DFT results

| compound | symmetry | system | method | result |
|---|---|---|---|---|
| Nb₃Te₄ | No. 176 | substitutional Mg on the Nb site, 1/18 substitution | LDA | density of states N(E) averaged over approximately EF ± 0.4 eV 0.468 states/eV per atom |
| Mn₆FeGaN₂ | No. 225 | neutral Ga-on-Mn antisite, cell size N_atoms = 40 | r2SCAN | density of states N(E) averaged over approximately EF ± 0.4 eV 0.474 states/eV per atom; spin polarization around the Fermi energy -34.73 %; M_tot per cell 85.76 Bohr magnetons; maximum local spin moment 3.142 Bohr magnetons |